Calculated properties

H transfer from Ru(acac)2* to the Ru(10$\bar{1}$5) surface to give Ru(CH$_{3}$C(O)CHC(CH$_{2}$)O)(acac)* + H*, acac: acetylacetonate
functional: optB88-vdW//rev-vdW-DF2
remark: this method puts whole depositions too far uphill
reaction energy relative to isolated adsorbed species, without coadsorbate interactions: -0.63 eV

the reaction MoOI3* → MoOI2* + I* on Mo(110)
functional: optB88-vdW//rev-vdW-DF2
remark: this method puts whole depositions too far uphill
reaction energy relative to isolated adsorbed species, without coadsorbate interactions: -0.25 eV